F on O's site next to N on O's site in wurtzite ZnO (space group P63mc) (charge 0, Cs symmetry, local vibrational mode: the 3rd highest of 4, in a phonon gap) was studied in DFT-r2SCAN, where its fraction of the mode's kinetic energy localized on the defect's F atom equals 0.81, its kinetic energy distribution (KED) fraction for one zinc atom 2.11 Å from the defect's fluorine equals 0.05, its kinetic energy distribution (KED) fraction for one zinc atom 2.12 Å from the defect's fluorine equals 0.04 and its vibration angle of the defect's F atom with respect to the c-axis equals 88 deg. One HCl molecule in low-density amorphous SiO<sub>2</sub> network (at the bottleneck of one simulation cell, within a ring of 9 Si and 9 O, centered 2.72 Å from the nearest atom of the unperturbed glass, shortest contact H···O 2.71 Å) was studied in r2SCAN+rVV10 (remark: not checked against measurements; the glass is a bond-switching model; the top is approximate, as no saddle converged), where its activation energy of permeability (peak of the lowest-barrier path across the glass, gas-phase reference) equals -0.13 eV, its migration barrier from the lowest-energy site to the highest saddle point on the most favorable path through the glass equals 0.27 eV and its ΔZPE (permeation barrier) equals 0.04 eV. The reaction HfI3* + F* + SiI4(g) → HfI4* + SiFI3(g) at a top Hf atom (originally bonded to 6 F) on HfF<sub>4</sub>(100) surface (in-plane supercell area: 1.52 nm2) was studied in r2SCAN+rVV10 (remark: not checked against measurements), where its reaction energy of the ligand's uptake equals 0.69 eV. Within r2SCAN molecular dynamics, the recoil ejection of Ga(OH) from the surface of rearranged form of amorphous InGaZnO4 with OH (kick along the outward normal to the group Ga(OH) as a whole, which has 3 Ga-O bonds to the surface and whose Ga lies 2.48 Å below the highest atom, 1.16 nm² cell at 0 K, one trajectory after a recoil of 16.61 eV) (remark: may be off, as the trajectory didn't conserve energy well; a learned potential made the glass) is found to have a maximum atomic displacement in the slab as the GaO(OH) clears the surface of 2.11 Å. A C atom (bonded to 2 H, N and C; one of 4 alike) of intact adsorbed Hf(NEtMe)4 on surface-hydroxylated m-HfO<sub>2</sub>(-111) (2.3 OH_t and 2.3 OH_br per nm²) (surface coverage 0.76 nm⁻²) was studied in HSE06 ΔSCF on r2SCAN+rVV10 geometries (remark: its lab check passed, but had no case like this), where its C 1s XPS binding energy referred to the vacuum level of the surface before adsorption and calibrated to a single measured peak equals 290.25 eV. Within r2SCAN with semicore states, an In atom (bonded to 5 O at 2.05 to 2.21 Å) in amorphous mixed oxide of indium, gallium and zinc in the atomic proportions 1:2:1 (defect-free, melt-quenched sample 4) (remark: such values missed their lab check, which had only other elements; a learned potential made the glass) is found to have a QCC C_Q for In-115 of 349 MHz. Within harmonic transition-state theory on optB88-vdW//rev-vdW-DF2, the reaction Ir(EtCp)* → Ir* + (EtCp)* on Ir(111) (remark: the same calculation in rev-vdW-DF2 missed its lab check on barriers; the saddle has no imaginary mode on a rigid slab; DFT didn't follow the whole path) is found to have a log10(k<sub>f</sub>/s⁻¹) at 200 °C of -7.8, a log10(k<sub>f</sub>/s⁻¹) at 300 °C of -4.5, a log10(k<sub>f</sub>/s⁻¹) at 400 °C of -2.2 and a base-10 logarithm of the per-site reverse rate constant in s⁻¹ at 300 °C and unit coverages of 3.3. Within HSE06-D3//r2SCAN+rVV10, N<sub>2</sub> on mono-H-terminated Si(100)-(2×1), both dimer atoms carrying one H each (non-dissociative adsorption, θ = 0.85 nm⁻²) (remark: not checked against measurements) is found to have an electronic adsorption energy ΔE<sub>ads</sub>, exothermic negative of -0.14 eV. gaseous InOCl (name: chlorooxoindium) was studied in ωB97M-V//ωB97X-D3(BJ), where its contribution of oxygen 2p atomic orbitals to the molecular orbital that loses an electron on vertical ionization equals 89 %, its contribution of indium 5p atomic orbitals to the molecular orbital that loses an electron on vertical ionization equals 7 % and its r<sub>rms</sub> of the orbital vacated on vertical ionisation equals 1.1 Å. Li2PdIn (space group F-43m) was studied in RPBE (remark: not checked against measurements), where its electron-phonon coupling strength λ equals 0.401, its electron–phonon transport coupling parameter equals 0.404 and its ω<sub>ln</sub> (log-averaged phonon frequency) equals 10.3 meV. Within transition-state theory on r2SCAN+rVV10 with PBEsol's prefactor, a Rh self-adatom on Rh(111) with 25 at.% Mg in the outermost layer (remark: not checked against measurements; the slab's magnetism may be an artefact; the added element's arrangement is assumed) is found to have an adatom hop rate per path along the easy diffusion direction at 25 °C of 0.013 s⁻¹, an adatom hop rate per path along the easy diffusion direction at 100 °C of 9.6 s⁻¹, an adatom hop rate per path along the easy diffusion direction at 250 °C of 18000 s⁻¹ and an adatom hop rate per path along the easy diffusion direction at 400 °C of 1.1e+06 s⁻¹. Within r2SCAN+rVV10//rev-vdW-DF2, H loss from SiHCl* to give SiCl* and H* on the Si-terminated (210) facet of TiSi (axis convention b < c < a) (remark: the same calculation in rev-vdW-DF2 missed its lab check) is found to have a forward barrier E<sub>a</sub>,fwd, referenced to the adsorbed reactant of 0.71 eV. the reaction chain-C6* → 2 CCC* on Ru/Si-terminated CsCl-type RuSi(110) (chain-C6: a chain of bare carbon atoms) was studied in optB88-vdW//rev-vdW-DF2 (remark: the same calculation in rev-vdW-DF2 missed its lab check), where its forward barrier E<sub>a</sub>,fwd, referenced to the adsorbed reactant equals 1.83 eV. an isolated pair of neutral Nb and Sn atoms (lowest electronic state found, the interaction energy over the bare nuclei's repulsion) was studied in scalar-relativistic r2SCAN (remark: not checked against measurements), where its φ(r = 0.8 Å) equals 0.0161, its φ(r = 0.9 Å) equals 0.0112, its φ(r = 1 Å) equals 0.00798, its φ(r = 1.1 Å) equals 0.00582, its φ(r = 1.2 Å) equals 0.00426 and its φ(r = 1.3 Å) equals 0.00311. Within DFT-HSE06, Mo-substitutional Ge in freestanding ML 2H-MoTe<sub>2</sub> is found to have a most positive stable charge state of 1 e and a lowest accessible stable charge state q of -1 e. the reaction CHCHCHCCH* → CHCCH* + C2H2* on Si-terminated TaSi2(10-12) was studied in optB88-vdW//rev-vdW-DF2 (remark: not checked against measurements; the surface itself rearranges), where its Δ<sub>r</sub>E for separately adsorbed species equals -0.29 eV.